At the r²SCAN+rVV10 level, the (111) surface of OF2 (Aea2) shows a surface energy of 0.1 J/m2.

According to r²SCAN+rVV10, the (111) surface of ordered Sb2Se2.5S0.5 (P2_1) has a surface energy of 0.4 J/m2.

At the r²SCAN+rVV10 level, GeAsSe (P-3m1) shows a calculated band gap of 0.0 eV.

According to r²SCAN, Ag4ZnP12 (P2_1/c) has a volume of 19 Å³/atom.